Simulation summary

Formula, Symmetry, Functional, Volumetric mass density [g/cc], Formation energy with respect to competing phases [meV atom⁻¹]
PSF3, P21/c, r²SCAN+D4, 2.20, -39
RbCo2F6, No. 129, r²SCAN+U, 4.11, 64